When ScAgCuIn [F-43m] ((001)-plane biaxial strain: +1%) is calculated with r2SCAN (remark: without LO-TO splitting), the highest optical phonon frequency at Γ is 215 cm⁻¹.

We ran PBEsol on rhombohedral Ba2BiTaO6 (remark: without LO-TO splitting) and found that its highest optical phonon frequency at Γ is 761 cm⁻¹.

When Bi2O2Se (bismuth oxyselenide) [I4/mmm] ((100)-plane biaxial strain: +2%) is calculated with HISS (remark: without LO-TO splitting), the highest optical phonon frequency at Γ is 442 cm⁻¹.

We ran PET-OMAD-S (machine-learned potential) on In3GaAsPSb2 [Cm] ((001)-plane biaxial strain: -1.5%) (remark: without LO-TO splitting) and found that its highest optical phonon frequency at Γ is 336 cm⁻¹.